Task: estimate the ωB97X-D3(BJ) result for the gas-phase protolysis TS, MoOCl₃ + HN(CH₃)₂ ⟶ MoO(N(CH₃)₂)Cl₂ + HCl (doublet path).
Answer: Mo-Cl distance (breaking bond) 2.81 Å, Mo-Cl Mayer bond order (breaking bond) 0.37, H-N distance (breaking bond) 1.74 Å, H-N Mayer bond order (breaking bond) 0.09, Mo-N distance (forming bond) 1.97 Å and Mo-N Mayer bond order (forming bond) 0.89

Task: estimate the ωB97X-D3(BJ) result for MoH₂Cl₂ + SiH₄ → MoH₃Cl + SiH₃Cl (gas-phase ligand exchange).
Answer: Mo-Cl distance (reacting bond in the first reactant) 2.23 Å, Mo-Cl Mayer bond order (reacting bond in the first reactant) 1.09, Hirshfeld charge on the Mo in the first reactant 0.56 e, Si-H distance (reacting bond in the second reactant) 1.48 Å, Si-H Mayer bond order (reacting bond in the second reactant) 0.96 and Hirshfeld charge on the Si in the second reactant 0.29 e

Q: What does ωB97X-D3(BJ) give for the MoO(CH₃)Cl₃···Ga(CH₃)₂Cl product complex formed by gas-phase ligand exchange between MoOCl₄ and Ga(CH₃)₃ (singlet)?
A: The Mo-Cl distance (bond that the reaction breaks) is 2.67 Å, the Mo-Cl Mayer bond order (bond that the reaction breaks) is 0.52, the Ga-C distance (bond that the reaction breaks) is 3.77 Å, the Ga-C Mayer bond order (bond that the reaction breaks) is 0.00, the Mo-C distance (bond that the reaction forms) is 2.12 Å and the Mo-C Mayer bond order (bond that the reaction forms) is 1.10.

Task: estimate the ωB97X-D3(BJ) result for MoHCl₄ + BH₃ → MoH₂Cl₃ + BH₂Cl (gas-phase ligand exchange).
Answer: Mo-Cl distance (reacting bond in the first reactant) 2.26 Å, Mo-Cl Mayer bond order (reacting bond in the first reactant) 1.12, Hirshfeld charge on the Mo in the first reactant 0.61 e, B-H distance (reacting bond in the second reactant) 1.20 Å, B-H Mayer bond order (reacting bond in the second reactant) 0.98 and Hirshfeld charge on the B in the second reactant 0.18 e

Task: estimate the ωB97X-D3(BJ) result for the gas-phase protolysis MoOCl4 + HBr → MoOBrCl3 + HCl.
Answer: Mo-Cl distance (reacting bond in the first reactant) 2.27 Å, Mo-Cl Mayer bond order (reacting bond in the first reactant) 1.09, Hirshfeld charge on the Mo in the first reactant 0.82 e, H-Br distance (reacting bond in the second reactant) 1.42 Å and H-Br Mayer bond order (reacting bond in the second reactant) 0.99